PBE0 with 16% exact exchange predicts that triclinic KSi3AsSe5 [No. 1] (share: 16) has a band gap by PBE0 with 16% exact exchange of 2.66 eV.